Computed values

[PBE] CrN5TiV3 in Imm2: net magnetic moment μ = 0.00 Bohr magnetons per atom
[r2SCAN] CuLi2Ni3Si2 in P-4m2: net magnetic moment μ = 0.00 Bohr magnetons per atom
[HSE06] CuF6Rh in R-3: net magnetic moment μ = 0.25 Bohr magnetons per atom
[r2SCAN+rVV10] FeGaGe in P4/nmm: net magnetic moment μ = 0.00 Bohr magnetons per atom